{"formula": "gas-phase reaction PtCl2(PMe3)2 → PtCl(PMe3)2 + Cl", "xc": "a collision-limit estimate on ωB97M(2)//PBE0-D3(BJ)", "remark": "not checked against measurements", "log10 of an upper bound on the high-pressure rate constant in s⁻¹ (200 °C)": -25.8, "log10 of an upper bound on the high-pressure rate constant in s⁻¹ (300 °C)": -18.2, "log10 of an upper bound on the high-pressure rate constant in s⁻¹ (400 °C)": -12.9}
{"formula": "amorphous SiO2 with 4.1 F per nm²", "case": "etch step (*O)2SiF2 + CHF3(g) → (*O)SiF3 + *OCHF2 (CHF3 breaking the Si-O back bond), at the Si that starts bonded to F at 1.56, F at 1.58, O at 1.60 and O at 1.61 Å, whose 1.61 Å bond breaks, 1.45 nm² cell", "xc": "r2SCAN+rVV10", "remark": "one patch of a glass that a learned potential made; one site of one small amorphous model; the surface is metastable, as it has a lower form; charges from the smooth valence density", "total Bader charge of the atoms that came from the gas (at the transition state) [e]": 0.00, "total Bader charge of the atoms that came from the gas (with the products adsorbed) [e]": -0.25}
{"formula": "aluminum at the coincidence-lattice interface between Ru(0001) and the Ta-terminated (0001) face of WC-type TaN", "case": "Γ = 1/1.01 atoms/nm², 16:13 interface supercell, twisted by 13.9°, TaN lattice strained 2.2% and 2.2%", "xc": "PBEsol", "remark": "not checked against measurements; an idealized interface, with no sites tried inside the TaN", "segregation energy from a substitutional site in bulk Ru (negative if bound) (most stable site) [eV]": -0.31}
{"formula": "monoclinic HfO2", "sg": "P21/c", "case": "Sr on Hf's site, net spin 2 μB at charge +2 and 1 μB at charge +1, in a metastable form at charge +1", "xc": "HISS", "remark": "such values missed their lab check", "emission width at 0 K (electron capture at charge +2) [eV]": 0.59}
{"formula": "Si adatom on the Mo(110) surface with an initial F areal density of 10.7 nm⁻²", "case": "A = 1.12 nm²", "xc": "rev-vdW-DF2", "remark": "this method missed its lab check on clean surfaces; the layer rearranges into a higher form than its reference, and a lower one may exist; the layer has a lower arrangement that the search missed", "formation energy (against SiH4(g) and H2(g)) [eV]": -0.75, "change in adsorption energy from the clean surface (positive if weaker) [eV]": 0.41}
{"formula": "amorphous multicomponent oxide with In, Ga and Zn cations in a mole ratio of 3:1:1", "case": "O atom (bonded to 2 In and 1 Ga; to 3 In and 1 Ga without the defect; 2.99 Å from the defect) at interstitial H (charge -1; as a hydroxyl; nearest metals Ga at 2.3 Å, In at 2.5 Å, In at 2.5 Å, In at 2.8 Å and Ga at 2.9 Å)", "xc": "HSE06 on r2SCAN geometries", "remark": "such values missed their lab check; a learned potential made the glass; it may ionize in a larger cell; metals trap two of the electrons, and in HSE06 such forms are almost never as stable as charge +1; includes a lasting rearrangement of the glass", "quadrupole coupling C_Q of ¹⁷O [MHz]": 4.18}
{"formula": "perovskite-structured CaSnO3", "case": "space group Pnma, unstressed, pseudo-cubic axes ordered a ≤ b ≤ c, fixed-strain monodomain response at 0 K", "xc": "r2SCAN+rVV10 with PBEsol's Born charges and ε∞", "remark": "not checked against measurements", "permittivity between fields of ±1 MV/cm (along a)": 20.3, "polarization induced by 1 MV/cm (along a) [μC/cm²]": 1.71, "energy density stored at 1 MV/cm (along a) [J/cm³]": 0.85}
{"formula": "transition state of the gas-phase reaction Si(CH3)3(NHSi(CH3)3) + Si(OH)(NH2)3 → Si(CH3)3(OSi(NH2)3) + Si(CH3)3(NH2)", "case": "singlet path; second reactant: a molecular model of a silanol on nitride; surface modeled: silicon nitride", "xc": "ωB97X-D3(BJ)", "H-N distance (forming bond) [Å]": 1.08, "H-N Mayer bond order (forming bond)": 0.74}
{"formula": "clean W(110) vs. a-Si3N4 bearing 4.3 NH2/nm² and 4.3 NH/nm²", "case": "initial uptake of Mo(CO)6 after the inhibitor isopropanol (100 Pa; a layer with a one-molecule gap in each cell wherever it stays), precursor supplied at 10 Pa", "xc": "transition-state theory on r2SCAN+rVV10 (no better than guessing on published processes)", "remark": "this method missed its lab check on sticking probabilities; first steps on ideal surfaces, not a film's selectivity; one patch of a glass that a learned potential made; the slab has a lower form; this approach missed its lab check on selectivity; uptake on Si3N4 is rough; uptake on W(110) is rough", "log10 of the uptake rate on W(110) over that on Si3N4 (150 °C)": 2.1, "log10 of the uptake rate on W(110) over that on Si3N4 (250 °C)": 1.3, "log10 of the uptake rate on W(110) over that on Si3N4 (350 °C)": 0.8}
{"formula": "theta-NTa", "sg": "P-6m2", "case": "no grain boundaries, completely diffuse surface scattering, orientation average", "xc": "RPBE + a Boltzmann size-effect model", "remark": "not checked against measurements; its bulk resistivity comes from a calculation that missed its lab check", "thin-film resistivity at 295 K (5 nm thick) [μΩ cm]": 208, "thin-film resistivity at 295 K (10 nm thick) [μΩ cm]": 133, "thin-film resistivity at 295 K (20 nm thick) [μΩ cm]": 89.4, "thin-film resistivity at 295 K (50 nm thick) [μΩ cm]": 58.6}
{"formula": "perovskite SrHfO3 with 1 Hf replaced by Nb and 1 O by N in a supercell of 8 formula units", "case": "stress-free P1 cell, most stable ordering found, pseudocubic frame with a ≤ b ≤ c, single-domain state at 0 K, strain held fixed", "xc": "PBEsol", "remark": "not checked against measurements; the cell is polar, so this may be a frozen ferroelectric's response", "permittivity between fields of ±1 MV/cm (along a)": 36.2, "polarization induced by 1 MV/cm (along a, in the stiffer sense) [μC/cm²]": 3.11, "energy density stored at 1 MV/cm (along a, in the stiffer sense) [J/cm³]": 1.55, "polarization induced by 1 MV/cm (along a, in the softer sense) [μC/cm²]": 3.12, "energy density stored at 1 MV/cm (along a, in the softer sense) [J/cm³]": 1.56}
{"formula": "solid Li8(OtBu)8", "case": "molecular crystal, sp. gr. I-4, Z(primitive) = 1", "xc": "rev-vdW-DF2", "remark": "this method missed its lab check on differences between like compounds; melting and decomposition are ignored; this method overstates metal-organics' vapor pressures, on average over tenfold; the crystal's structure is less sure, from a coarse mesh; this functional's sublimation energies depend on the pseudopotentials", "log10 of the vapor pressure in Pa (25 °C)": -10.7, "log10 of the vapor pressure in Pa (200 °C)": 0.4, "log10 of the vapor pressure in Pa (250 °C)": 2.2, "log10 of the vapor pressure in Pa (300 °C)": 3.7, "sublimation temperature at a vapor pressure of 1 Torr [K]": 520}